Simulation summary

Formula  Symmetry  Functional  Volume [Å³ per atom]
NbCs₃O₈  I4̄2m, #121  GGA-PBE  20